| crystal | space group | system | theory | remark | highest-frequency Γ mode without LO–TO splitting [1/cm] |
|---|---|---|---|---|---|
| trigonal ordered Ge0.5Sn0.5STe | P3m1 | - | rVV10 | without LO-TO splitting | 294 |
| orthorhombic LaSe2 | Immm | +1.5% isotropic strain within the (010) plane | r2SCAN | without LO-TO splitting | 287 |
| Pd4AuSn | C2/m | - | HSE06 | without LO-TO splitting | 198 |
| Ag2ZnTiS3Te | Cm | - | MACE-MPA-0+D3(BJ) (machine-learned potential) | without LO-TO splitting | 378 |